Computed values

compound	space group	case	functional	result
HfLu	P6̄m2, #187	in the unit cell of HfZr	MACE-MPA-0 (machine-learned potential)	softest optical mode frequency at q = 0 (negative if unstable) 76.48 cm-1
Th₃Ge₂	P4/mbm, #127	-1.5% biaxial strain parallel to (001)	DFT-r2SCAN	softest optical mode frequency at q = 0 (negative if unstable) 63.35 cm-1
ZnSnN₂	R3m, #160	-	DFT-PBEsol	softest optical mode frequency at q = 0 (negative if unstable) 91.84 cm-1
AlB₅N₃P₃	Amm2, #38	-	PET-OMat-S+D3(BJ) (machine-learned potential)	softest optical mode frequency at q = 0 (negative if unstable) -263.1 cm-1
SnVN2	R-3m	-	PET-OMat-S (machine-learned potential)	softest optical mode frequency at q = 0 (negative if unstable) -313.0 cm-1
In₃GaP₄	P4̄3m, #215	-	SevenNet-0 (machine-learned potential)	softest optical mode frequency at q = 0 (negative if unstable) 71.82 cm-1
Zr2SiN4	Imma	-	PET-OMat-S (machine-learned potential)	softest optical mode frequency at q = 0 (negative if unstable) -220.6 cm-1
HfZrO4	P-4m2	-1.2% biaxial strain in the (001) plane	DFT-PBEsol	softest optical mode frequency at q = 0 (negative if unstable) 117.4 cm-1; ε∞ (isotropic average) 5.357
vacancy-ordered double perovskite Cs₂TeCl₆	-	at 1 GPa	DFT-PBEsol	softest optical mode frequency at q = 0 (negative if unstable) 50.87 cm-1; ε∞ (isotropic average) 3.659
Na3AgO	Pm-3m	-0.8% biaxial strain in the (001) plane	DFT (LDA)	softest optical mode frequency at q = 0 (negative if unstable) 90.43 cm-1
ZnFeO2	P4/mmm	-	MACE-MPA-0 (machine-learned potential)	softest optical mode frequency at q = 0 (negative if unstable) 119.6 cm-1
SnGe₂SiO₈	C2, #5	-	MACE-MPA-0 (machine-learned potential)	softest optical mode frequency at q = 0 (negative if unstable) 66.18 cm-1
Sb₂Se₂Te	R3̄m, #166	-1% biaxial strain parallel to (0001)	r2SCAN+rVV10	softest optical mode frequency at q = 0 (negative if unstable) 55.13 cm-1
PdAuAg₂	Pmm2, #25	-	EAM (force field)	softest optical mode frequency at q = 0 (negative if unstable) 64.34 cm-1
rutile GeO₂	P4₂/mnm, #136	-	DFT-PBEsol	softest optical mode frequency at q = 0 (negative if unstable) 147.9 cm-1
CdI2-type MgI₂	-	-	PBE+D3(BJ)	softest optical mode frequency at q = 0 (negative if unstable) 66.68 cm-1; ε∞ (isotropic average) 4.365; static refractive index n(0) averaged over directions 2.089; birefringence n∥ − n⊥ relative to the optic axis -0.115
InGaP₂	R3m, #160	in the unit cell of InGaAs₂	DFT-PBEsol	softest optical mode frequency at q = 0 (negative if unstable) 68.76 cm-1
delafossite AgInO₂	R3̄m, #166	-	DFT-r2SCAN	softest optical mode frequency at q = 0 (negative if unstable) 81.74 cm-1
LiInTe₂	P3m1, #156	+2.25% equibiaxial strain in (0001), other strain components zero	DFT-PBEsol	softest optical mode frequency at q = 0 (negative if unstable) 31.50 cm-1
M'-GdTaO₄	-	-	DFT-PBE	softest optical mode frequency at q = 0 (negative if unstable) 96.75 cm-1
α-NiS	P63/mmc	+2.4% shear strain between [11-20] and [1-100]	DFT-PBE	softest optical mode frequency at q = 0 (negative if unstable) 76.29 cm-1
CuAu-ordered InGaSb₂	-	-2% biaxial strain parallel to (001)	PET-OMAD-S+D3(BJ) (machine-learned potential)	softest optical mode frequency at q = 0 (negative if unstable) 34.58 cm-1
ferroelectric LiNbO₃	-	-	DFT-PBE	softest optical mode frequency at q = 0 (negative if unstable) 143.4 cm-1
Hf₂V₂Si₃Ge	Pm, #6	-	SevenNet-l3i5 (machine-learned potential)	softest optical mode frequency at q = 0 (negative if unstable) 91.41 cm-1